Crystal; Space group; System; Method; Total (electronic + ionic) dielectric constant
Mg₃SSe₂; P3m1; -; DFT-PBEsol; 7.2
H₆NaO₆P; P2₁2₁2₁; at 7.5 GPa; DFT-PBEsol; 7.2